First-principles data

CaSrBa₂S₄ (P2/m)
functional: PET-MAD-S 1.6+D3(BJ) (machine-learned potential)
remark: without LO-TO splitting
highest optical phonon frequency at Γ: 257 cm-1

AlRhMnNb (F4̄3m)
functional: MACE-MPA-0 (machine-learned potential)
remark: without LO-TO splitting
highest optical phonon frequency at Γ: 295 cm-1

ScNb2O6 (P21)
functional: MACE-MPA-0 (machine-learned potential)
remark: without LO-TO splitting
highest optical phonon frequency at Γ: 631 cm-1

Al₂Si₂O₇ (Fd3̄m)
functional: PET-OMat-S (machine-learned potential)
remark: without LO-TO splitting
highest optical phonon frequency at Γ: 946 cm-1

InCsI₃ (R3̄)
functional: SevenNet-l3i5 (machine-learned potential)
remark: without LO-TO splitting
highest optical phonon frequency at Γ: 105 cm-1

NbFeBiSrO₆ (R3)
functional: PET-OMat-S (machine-learned potential)
remark: without LO-TO splitting
highest optical phonon frequency at Γ: 718 cm-1

PtFe6Ni7 (P4/mmm)
functional: PET-OMat-S (machine-learned potential)
remark: without LO-TO splitting
highest optical phonon frequency at Γ: 277 cm-1

In2Ga4Te5Se (Cm)
functional: PET-MAD-S 1.6+D3(BJ) (machine-learned potential)
remark: without LO-TO splitting
highest optical phonon frequency at Γ: 288 cm-1

Li₂SiWO₆ (R3)
functional: DFT (PBEsol)
remark: without LO-TO splitting
highest optical phonon frequency at Γ: 829 cm-1

NaSr3Pd (I4mm)
functional: HSE06 hybrid DFT
remark: without LO-TO splitting
highest optical phonon frequency at Γ: 138 cm-1

CuAu₂La₂ (C2/m)
functional: DFT (PBEsol)
remark: without LO-TO splitting
highest optical phonon frequency at Γ: 183 cm-1

Sn₆ScY (P4/mmm)
functional: PET-MAD-S 1.6 (machine-learned potential)
remark: without LO-TO splitting
highest optical phonon frequency at Γ: 153 cm-1

ZrTiC2 (P-3m1)
functional: DFT (PBEsol)
remark: without LO-TO splitting
highest optical phonon frequency at Γ: 691 cm-1

Sn₂Zn₂Y (P4/nmm)
functional: r2SCAN meta-GGA
remark: without LO-TO splitting
highest optical phonon frequency at Γ: 228 cm-1

Sn2Pb2SeTe3 (Cmmm)
functional: PET-OMAD-S (machine-learned potential)
remark: without LO-TO splitting
highest optical phonon frequency at Γ: 117 cm-1

NiCo₄RhRu₂ (P4/mmm)
functional: DFT (PBEsol)
remark: without LO-TO splitting
highest optical phonon frequency at Γ: 263 cm-1

Mo2IrNiSi2 (F-43m)
functional: PET-OMat-S (machine-learned potential)
remark: without LO-TO splitting
highest optical phonon frequency at Γ: 336 cm-1

Pd₃Ba₂P₃ (Immm)
functional: PET-OMat-S (machine-learned potential)
remark: without LO-TO splitting
highest optical phonon frequency at Γ: 302 cm-1

Ni₃LiC (Pm3̄m)
functional: SevenNet-l3i5 (machine-learned potential)
remark: without LO-TO splitting
highest optical phonon frequency at Γ: 648 cm-1

KCaTi2O6 (P4/mmm)
functional: SevenNet-0 (machine-learned potential)
remark: without LO-TO splitting
highest optical phonon frequency at Γ: 732 cm-1

Al₂PtTi (P2₁/m)
functional: PET-OMat-S (machine-learned potential)
remark: without LO-TO splitting
highest optical phonon frequency at Γ: 370 cm-1

triclinic tetrathiafulvalene (C₆H₄S₄), 1.5 GPa
functional: rVV10
remark: without LO-TO splitting
highest optical phonon frequency at Γ: 3156 cm-1

GaCu₂BSe₄ (Ama2)
functional: PET-OMat-S (machine-learned potential)
remark: without LO-TO splitting
highest optical phonon frequency at Γ: 610 cm-1

C₂₂H₈NiO₆S₁₂ (P2₁/c)
functional: MACE-MPA-0+D3(BJ) (machine-learned potential)
remark: without LO-TO splitting
highest optical phonon frequency at Γ: 3200 cm-1